Calculated properties

r2SCAN+rVV10 gives a Ru atom (bonded to H and 6 C, and to 2 Si and Ni of the surface) of intact adsorbed Ru(EtCp)2 on pristine (010) facet of Pnma NiSi (smallest lattice constant b) (surface coverage 0.44 nm⁻²) (remark: the thin slab distorts; the surface is metastable, as it has a lower form; partly dissociated, with a bond stretched by over 18%) a height above the adsorbate-free surface's top heavy atom of 1.6 Å.
r2SCAN+rVV10 gives an F atom (bonded to Ge of the surface; F-surface Ge 1.80 Å) of reacted ClF3 (split into ClF (with no bond to the surface) and 2 × F (on Ge)) on (OH + H)/Ge(100)-(2×1) (one pair per dimer, all OH on one side of the row) (surface coverage 0.78 nm⁻²) (remark: other products may be lower) a height above the adsorbate-free surface's top heavy atom of -0.7 Å.